Simulation summary

1. the reaction Mo(acac)3(g) + 3/2 Si2H6(g) → Mo(s) + 3 SiH3OC(CH3)(CHC(CH3)(O))(g), acac: acetylacetonate: rev-vdW-DF2 (remark: this method missed its lab check, putting depositions too far uphill) ΔE_el for the reaction -0.27 eV, free energy change of the reaction at 200 °C, 1 bar of each gas -0.69 eV, free energy change of the reaction at 300 °C, 1 bar of each gas -0.79 eV, free energy change of the reaction at 400 °C, 1 bar of each gas -0.88 eV
2. a-HfO2 slab with 6.7 surface OH per nm², tetrakis(tert-butoxo)hafnium adsorbed on a full inhibitor layer of acetylacetone (enol) (bound by Hacac + OH* → C5H7O2* + H2O; 3.3 per nm²), less one molecule per cell,, 1.19 nm² cell, gas at 10 Pa: transition-state theory on ωB97M-V//r2SCAN+rVV10 (remark: not checked against measurements; crowded by its periodic images; one patch of a glass that a learned potential made; with estimated vibrations) log₁₀ of the equilibrium fractional surface coverage of the undissociated molecule at 250 °C, reactions excluded -7.7
3. baddeleyite (zirconium dioxide), substitutional As impurity at the Zr site, charge 0, spin 1/2, about C1 symmetry, nucleus: O with 1 As at 1.81 Å and 2 Zr at 2.16 to 2.21 Å, 1.81 Å from the atom with the most spin: r2SCAN on HSE06 geometries (remark: this charge is never the stable one) ¹⁷O quadrupole coupling constant -6.20 MHz, local spin population from Voronoi analysis 0.123 electrons
4. gaseous MoH2Cl2, name: dichlorodihydridomolybdenum: ωB97M-V//ωB97X-D3(BJ) Mo(4d) character of the attached electron's orbital at the anion's equilibrium geometry 75 %, Cl(3p) character of the attached electron's orbital at the anion's equilibrium geometry 21 %, rms radius of the added electron's orbital at the anion equilibrium geometry 1.6 Å